{"compound": "SrAlGeF", "space_group": "P3m1", "method": "r2SCAN", "net magnetization [μB per atom]": 0.00}
{"compound": "lithium thioantimonate", "space_group": "Pmn2₁", "method": "r2SCAN", "net magnetization [μB per atom]": 0.00}
{"compound": "KTaWO6", "space_group": "Ima2", "method": "r2SCAN+rVV10", "net magnetization [μB per atom]": 0.00}
{"compound": "ordered ZnSe₀.₈S₀.₂", "space_group": "R3m", "method": "HSE06+D3", "net magnetization [μB per atom]": 0.00}
{"compound": "neodymium manganese palladium oxide (Nd₂MnPdO₆)", "space_group": "P2₁/c", "method": "r2SCAN+U", "remark": "4f moments left out", "net magnetization [μB per atom]": 0.00}
{"compound": "scandium tellurate", "space_group": "P321", "method": "r2SCAN", "net magnetization [μB per atom]": 0.00}
{"compound": "Ba2TiSi2O8", "space_group": "P4bm", "method": "r2SCAN+U", "net magnetization [μB per atom]": 0.00}
{"compound": "Cr₇P₆O₂₄", "space_group": "P1̄", "method": "r2SCAN+U", "net magnetization [μB per atom]": 0.00}
{"compound": "Sc2SiTe", "space_group": "P63/mmc", "method": "r2SCAN", "net magnetization [μB per atom]": 0.00}
{"compound": "iridium vanadium oxide (IrVO₅)", "space_group": "C2/c", "method": "r2SCANh", "net magnetization [μB per atom]": 0.00}
{"compound": "silicon monotelluride", "space_group": "P3̄m1", "method": "r2SCAN+rVV10", "net magnetization [μB per atom]": 0.00}
{"compound": "Mg3HgSe4", "space_group": "P-43m", "method": "r2SCAN+rVV10", "net magnetization [μB per atom]": 0.00}